Simulation summary

Crystal  Space group  System  Functional  Remark  Surface energy [J m-2]
Al3IrRu2Sc3  P-62m  (10-10) facet, t_film = 5.9 Å  rev-vdW-DF2  doubtful: it includes the strain energy of another functional's geometry  1.83